DFT results

hexagonal MoSnS2Se2 (P-6m2), (0001) in-plane biaxial strain of +3%
functional: rev-vdW-DF2
volume: 22.3 A^3/atom

trigonal ScGa2InN4 (P3m1)
functional: GW (G0W0@PBE)
calculated lowest direct band-gap energy E_dir: 1.973 eV